Computed values

Within r2SCAN+SOC, Ba<sub>4</sub>Zr<sub>3</sub>S<sub>10</sub> in I4/mmm, #139 (remark: doubtful: it includes the strain energy of another functional's geometry) is found to have a formation energy from the elements of -2.19 eV per atom.
BaScCuS<sub>3</sub> in Cmcm, #63 was studied in r2SCAN meta-GGA, where its formation energy from the elements equals -1.91 eV per atom.
Within r2SCAN meta-GGA, Cu2ZnGeS3Te in No. 39 is found to have a formation energy from the elements of -0.45 eV per atom.
Sc<sub>4</sub>In<sub>2</sub>AlN<sub>7</sub> in I4mm, #107 was studied in vdW-DF2 (remark: doubtful: it includes the strain energy of another functional's geometry), where its formation energy from the elements equals -1.31 eV per atom.
Within PET-MAD-S 1.6+D3(BJ) (machine-learned potential), Zr<sub>2</sub>PtS<sub>4</sub>Se<sub>2</sub> in Cm, #8 is found to have a formation energy from the elements of -1.31 eV per atom.
Ni5GaSi in P4/mmm was studied in SevenNet-l3i5 (machine-learned potential), where its formation energy from the elements equals -0.36 eV per atom.
Within DFT (PBEsol), NiTeO in P4/nmm is found to have a formation energy from the elements of -0.37 eV per atom.
Cs<sub>2</sub>PdZnBr<sub>6</sub> in I4/mmm, #139 was studied in r2SCAN meta-GGA, where its formation energy from the elements equals -1.37 eV per atom.
HfTiAsSb in P3m1, #156 (P3m1 ordering, 25% unlike pairs) was studied in PET-OMAD-S (machine-learned potential), where its formation energy from the elements equals -0.74 eV per atom.
Lu<sub>2</sub>SbBi in R-3m, #166 was studied in PET-OMat-S (machine-learned potential), where its formation energy from the elements equals -0.85 eV per atom.
MgY<sub>2</sub>Cu<sub>2</sub> in P4/mbm, #127 was studied in r2SCAN-L (remark: doubtful: it includes the strain energy of another functional's geometry), where its formation energy from the elements equals -0.25 eV per atom.
Within SCAN, Ti<sub>2</sub>Mo<sub>2</sub>AgCu<sub>3</sub> in P4mm, #99 (remark: doubtful: it includes the strain energy of another functional's geometry) is found to have a formation energy from the elements of 0.13 eV per atom.
Within N12, Sn7Ge5Pb2 in Cm (remark: doubtful: it includes the strain energy of another functional's geometry) is found to have a formation energy from the elements of 0.12 eV per atom.
Mg<sub>2</sub>CdZnTe<sub>4</sub> in I-42m, #121 was studied in r2SCAN meta-GGA, where its formation energy from the elements equals -0.80 eV per atom.
C<sub>28</sub>H<sub>32</sub>HgO<sub>9</sub> in C2, #5 was studied in r2SCAN+D4 (remark: doubtful: it includes the strain energy of another functional's geometry), where its formation energy from the elements equals -0.34 eV per atom.
Within r2SCAN+SOC, Zr<sub>3</sub>Ir<sub>2</sub>RhIn<sub>3</sub> in P-62m, #189 is found to have a formation energy from the elements of -0.76 eV per atom.
Within SOGGA11, Cu<sub>4</sub>AgAl<sub>5</sub> in P4/mmm, #123 is found to have a formation energy from the elements of -0.12 eV per atom.
Within DFT (PBEsol), Mn<sub>4</sub>CuTe<sub>8</sub> in F-43m, #216 is found to have a formation energy from the elements of -0.15 eV per atom.
CaIrRhO6 in P-31m was studied in DFT (PBEsol), where its formation energy from the elements equals -1.30 eV per atom.
Within LAK, RhCuAl6 in P-6m2 (remark: doubtful: it includes the strain energy of another functional's geometry) is found to have a formation energy from the elements of -0.27 eV per atom.
Within r2SCAN meta-GGA, LiBa2RuO6 in Fm-3m is found to have a formation energy from the elements of -2.08 eV per atom.
BaAg2Sn3 in P6/mmm was studied in HSE06 hybrid DFT, where its formation energy from the elements equals -0.31 eV per atom.
SrVCoP2 in I-4m2 was studied in MS-B86bl (remark: doubtful: it includes the strain energy of another functional's geometry), where its formation energy from the elements equals -0.78 eV per atom.
Within HSE06 hybrid DFT, MnGeF<sub>4</sub> in C2/c, #15 (remark: doubtful: it includes the strain energy of another functional's geometry) is found to have a formation energy from the elements of -2.39 eV per atom.
CoRu<sub>2</sub>Cu in P4/mmm, #123 was studied in r2SCAN+rVV10 (remark: doubtful), where its formation energy from the elements equals 0.31 eV per atom.
wadsleyite (Mg<sub>2</sub>SiO<sub>4</sub>) was studied in WC (remark: doubtful: it includes the strain energy of another functional's geometry), where its formation energy from the elements equals -2.85 eV per atom. Experimentally, it has a formation enthalpy of -2139 kJ/mol, or -3.1676 eV/atom (wadsleyite, 298 K).
TiRuNi<sub>2</sub>Si<sub>5</sub> in P3m1, #156 was studied in WC (remark: doubtful: it includes the strain energy of another functional's geometry), where its formation energy from the elements equals -0.48 eV per atom.
Within PET-OMat-S (machine-learned potential), HfSn<sub>2</sub>Te<sub>6</sub> in C2/m, #12 (remark: doubtful: it includes the strain energy of another functional's geometry) is found to have a formation energy from the elements of -0.33 eV per atom.
Within HSE06 hybrid DFT, Cd<sub>2</sub>Zn<sub>2</sub>STe<sub>3</sub> in R3m, #160 is found to have a formation energy from the elements of -0.58 eV per atom.
Within DFT (PBEsol), TaWZr<sub>2</sub>S<sub>8</sub> in P3m1, #156 (remark: doubtful: it includes the strain energy of another functional's geometry) is found to have a formation energy from the elements of -1.20 eV per atom.
Within DFT (PBEsol), CrPt<sub>6</sub>Sn in P4/mmm, #123 is found to have a formation energy from the elements of -0.29 eV per atom.
Within r2SCAN meta-GGA, Cs<sub>4</sub>Ca<sub>4</sub>AsPSb<sub>2</sub> in Aem2, #39 is found to have a formation energy from the elements of -1.01 eV per atom.